First-principles data

At the B3LYP level, lithium fluoride shows an isotropic shear modulus of 50.0 GPa, an isotropic Young's modulus of 122 GPa, an isotropic Poisson's ratio of 0.224, an elastic constant C11 of 118 GPa, an elastic constant C12 of 51.9 GPa and an elastic constant C13 of 51.9 GPa. As measured, it has a shear modulus of 45 GPa, a Young's modulus of 112 GPa, a Poisson's ratio of 0.225, a C11 of 118 GPa (single crystal) and a C12 of 46 GPa (cubic, single crystal, 298 K).